Calculated properties

## LiMgAg3 [#11]
r²SCAN results
remark: −2.76 eV on another face
atomic oxygen adsorption energy minus OOH adsorption energy from the r²SCAN meta-GGA: -3.78 eV

## InSbSe [#164]
r²SCAN+rVV10 results
E_form: -0.41 eV atom⁻¹

## Ag16Hg7NiSn8Se8S24 [#8]
r²SCAN+rVV10 results
computed electronic band gap: 0.26 eV

## Mn2RuGe5 [#118]
r²SCAN results
E_form: -0.05 eV atom⁻¹

## MgZnTi2O6 [#146]
r²SCAN+rVV10 results
computed electronic band gap: 3.68 eV

## Hf2Ga2Al [Fdd2]
r²SCAN results
bulk modulus B0: 130 GPa

## La2NiCoO6 [R-3], (10-14) surface
r²SCAN results
surface energy σ: 1.27 J m⁻²

## AgHgVO4 [#5]
the study of doping limits (r²SCAN, against HSE06's band edges) results
n-type pinning energy below the CBM: 1.42 eV

## Ba2TaS4 [I4/mmm], (110) surface
r²SCAN+rVV10 results
surface energy σ: 0.67 J m⁻²

## Pr2BiN [#129]
r²SCAN results
bulk modulus B0: 64 GPa

## KErW2O8 [#15]
DD-r²SCANH results
remark: 4f levels left out
lowest direct band-to-band transition energy minus band gap in DD-r2SCANH: 0.02 eV

## Li2AcCu9 [#166]
r²SCAN results
mass density: 7.55 g cm⁻³
E_compound − E_competing phases: 36 meV atom⁻¹
crystal binding energy relative to isolated atoms: 3.53 eV atom⁻¹
total density of states (TDOS) at EF: 0.39 per eV per atom

## chalcopyrite MgGeAs2, (110) slab
the study of adsorption in HSE06 (starting from r²SCAN+rVV10's structures) results
HSE06 adsorption energy of H2O: -1.22 eV

## SrCdO2 [#62], (212) slab
r²SCAN results
surface energy σ: 1.08 J m⁻²

## Ga15HfSe40 [#1]
r²SCAN+rVV10 results
bulk modulus B0: 20 GPa

## MnFeAl12 [#38], (111) slab
r²SCAN results
remark: on the first side of (111), with the saddle 0.11 eV below the gas
r2SCAN E_act for surface dissociation of NH3 (gas-phase initial state): 0.00 eV

## B2 RuGa [#221]
r²SCAN+rVV10 results
mass density: 10.61 g cm⁻³
E_compound − E_competing phases: 4 meV atom⁻¹
crystal binding energy relative to isolated atoms: 5.20 eV atom⁻¹
total density of states (TDOS) at EF: 0.86 per eV per atom

## Sm3Mg7Ga4 [#12]
r²SCAN results
volume: 22.5 Å³/atom

## GeMoO2 [#13]
r²SCAN+U results
volume: 13.5 Å³/atom

## Sr7Bi16HgO48 [#162]
GGA-PBEsol results
volume: 15.8 Å³/atom

## Ni2Te [P-3m1]
r²SCAN+rVV10 results
sliding barrier ΔE_slide: 4.16 meV/Å²
sliding energy barrier (higher value if there are two interlayer gaps): 4.16 meV/Å²

## Ta2Ni3Ge [#194], (10-13) slab
r²SCAN results
surface energy σ: 2.52 J m⁻²

## NiPdSi2 [#26], dilute Al dopant
r²SCAN results
E_sol(Al): -0.59 eV
E_sol(Al) at the solubility limit: 0.28 eV
misfit volume of Al: 1.2 Å3

## LiZn2Ga [#59], (001) slab
r²SCAN results
r2SCAN energy change on adsorption of CH4 without dissociation: -0.10 eV

## inverse spinel MgIn2S4 [#74], (121) slab
DFT-LDA results
E_vac − E_VBM: 6.15 eV

## Zn5TeSe4 [#82], (120) slab
r²SCAN+rVV10 results
surface energy σ: 0.52 J m⁻²

## Th7Co3 [P63mc]
r²SCAN results
bulk modulus B0: 74 GPa

## Sr2Sc2O5 [#55]
r²SCAN results
bulk modulus B0: 105 GPa

## tungstenite (WS2) [#194], Tc_W center
r²SCAN+rVV10, against HSE06's band edges results
position of the defect's donor level below E_CBM: 0.70 eV
distance of the deepest charge transition level from the closer band edge: 0.70 eV

## ReTeSe [#216]
r²SCAN results
computed smallest valence-to-conduction band separation at the same k-point: 0.75 eV

## NiAs-type PdSb, Vac_Sb× center
r²SCAN results
change in net magnetic moment per vacancy: 0.00 μB

## Fe2Rh5Si [#55], (201) slab
r²SCAN results
surface energy σ: 2.18 J m⁻²